At the evGW0@PBEsol level, LaSeCl [Pnma] shows a calculated band gap of 2.81 eV.

According to DFT (PBEsol), RbRhF<sub>6</sub> [R-3m] has a calculated band gap of 0.00 eV.

At the DFT (r2SCAN) level, LaY<sub>2</sub>Cd<sub>3</sub> [P-3m1] shows a calculated band gap of 0.00 eV.

According to LMBJ, Mg<sub>2</sub>ZnO<sub>3</sub> [P-6m2] (-1% biaxial strain in the (0001) plane) has a calculated band gap of 4.17 eV.